First-principles data

According to HSE06 hybrid DFT, an O vacancy near the interface of SiO₂ on Si₀.₇₅Ge₀.₂₅(110) strained to Si (2-coordinated site (all Si) in amorphous SiO₂, 0.6 Å away from interface 2) (remark: one site in one model; shallow levels aren't counted) has a stable charge across the gap of Si0.75Ge0.25 of 0.00 e.
At the HSE06 hybrid DFT level, a Si dangling bond (backed by two Ge and one Si) with added CH3 near the interface of HfO2/SiO2 on Si0.75Ge0.25(001) strained to Si (in Si₀.₇₅Ge₀.₂₅, 0.6 Å from interface 4 (lower (001) face of Si₀.₇₅Ge₀.₂₅, against SiO₂)) (remark: one site in one model; shallow levels aren't counted; a lower structure may be missing) shows a stable charge across the gap of Si0.75Ge0.25 of 0.00 e.